Simulation summary

Formula; Functional; Remark; Substitutional Nb energy relative to the most stable Nb site there [eV]; Relative stability of the Nb_Ir–V_Ir pair (energy above the most stable Nb state there) [eV]
lattice diffusion of Nb in fcc Ir; DFT-PBEsol; the same calculation in r2SCAN missed its lab check; 0.00; 1.79